Calculated properties

crystal	symmetry	case	theory	electronic DOS in a window of about ±0.2 eV centered on the Fermi energy [states/eV per atom]
(100) tetragonal IrPdZnSn surface	No. 119	12.4 Å film	r2SCAN	0.364